Simulation summary

- ZrTiRe4 [P63mc]: AM05 (remark: doubtful: it includes the strain energy of another functional's geometry) energy of mixing ΔE_mix (reference states: ZrRe₂ and TiRe₂, both in space group P63/mmc) 4.035 meV per atom